Crystal  Symmetry  System  Theory  Remark  Result
K4SbTaO6  P3, #143  ε = -4.5% along [0001], all other strain components zero  PBE  without LO-TO splitting  maximum zone-center phonon frequency (no LO-TO splitting) 766 1/cm
Li2Mn3B2  Pbam  -  PBE  -  formation enthalpy -0.09 eV atom⁻¹
GeSi11  P3m1  -  PBEsol  -  formation enthalpy 0.02 eV atom⁻¹
YLiSi2O6  P4/mmm, #123  external pressure of 4 GPa  PBEsol  -  elastic constant C33 383.1 GPa; elastic constant C44 176.0 GPa
molybdenum tetraboride  Immm, #71  -  r²SCAN  -  mean density of states in a window of roughly ±0.4 eV centred on EF 0.087 states/eV per atom
Co3Cu  Cmmm  -  EAM (force field)  -  incompressibility 167 GPa
ordered Ge0.5Si2.5N4  Pm, #6  biaxial ε∥ = -2.4%, (001) plane  GFN1-xTB (tight binding)  -  hole conductivity effective mass (directional harmonic mean) 1.953 m₀; energy relative to the unstrained structure 13.72 meV per atom; average in-plane normal stress (+ tensile, − compressive) -8.062 GPa
CrB4  Pnnm  -  revTPSS  -  mean density of states in a window of roughly ±0.2 eV centred on EF 0.075 states/eV per atom
W-Mo compound W4Mo3  C2/m, #12  uniaxial [001] strain of +1.5%  EAM (force field)  -  energy relative to the unstrained structure 4.024 meV per atom; applied uniaxial stress (σ > 0 for tension) 5.381 GPa
hafnium titanium niobium nitride (HfTiNb2N4)  Pmm2, #25  -  PBEsol  -  mean density of states in a window of roughly ±0.2 eV centred on EF 0.428 states/eV per atom
titanium palladium nickel silicide (TiPdNi2Si4)  Pm, #6  strained +1.8% in shear between [001] and [010]  PBEsol  -  avg. NN distance rNN 2.379 Å; shortest Ni nearest-neighbour distance 2.330 Å; maximum first-shell Ni–neighbour separation r_max 2.964 Å
strontium indium vanadium oxide (Sr2InVO6)  P4/mmm, #123  -  r²SCAN  -  formation enthalpy -2.63 eV atom⁻¹
Cd3HgZn2Se6  P3m1  +1.5% biaxial strain in the (0001) plane  HSE06@PBE  -  calculated Eg^dir 0.925 eV
Eu-Cu-Ni-Sn compound EuCu5Ni4Sn4  I4/mcm, #140  -  PBE+U  -  formation enthalpy -0.15 eV atom⁻¹
Mg3ZnO4  Cmmm  -  HSE03  -  calculated band gap 5.01 eV
HfWCo  Fmmm  +1.5% biaxial strain in the (100) plane, other dimensions held  CHGNet 0.3.0 (machine-learned potential)  -  energy relative to the unstrained structure 9.954 meV per atom; average in-plane normal stress (+ tensile, − compressive) 6.913 GPa
carbon  Fd-3m, #227  biaxial ε∥ = +2%, (110) plane  r²SCAN  -  energy relative to the unstrained structure 16.92 meV per atom; average in-plane normal stress (+ tensile, − compressive) 23.36 GPa
WSeTe  R3m, #160  -  GW (G0W0@PBE)  -  calculated band gap 0.98 eV
zinc-blende GaBi  F-43m  at 4 GPa  LDA  doubtful  mean density of states in a window of roughly ±0.2 eV centred on EF 0.065 states/eV per atom
anti-litharge copper(I) iodide  -  uniaxial [110] strain of +1%  optB88-vdW  -  energy relative to the unstrained structure -0.064 meV per atom; applied uniaxial stress (σ > 0 for tension) -0.076 GPa
tetrataenite (FeNi)  -  external pressure of 6 GPa  PBEsol  -  relative volume variation -2.748 %
cubic SrSnO3  Pm-3m  -  PBE  -  formation enthalpy -2.18 eV atom⁻¹
indium aluminum selenide (InAlSe3)  R-3c, #167  external pressure of 8 GPa  PET-OMat-S+D3(BJ) (machine-learned potential)  -  V/N 20.4 A^3/atom
Fe-Co-Ni compound FeCoNi2  R-3m, #166  -  PBEsol  -  mean density of states in a window of roughly ±0.2 eV centred on EF 1.008 states/eV per atom; mean Fermi velocity ⟨vF⟩ 3.157 10⁵ m/s; degree of spin polarisation around EF -65.02 %; maximum local spin moment 2.459 μB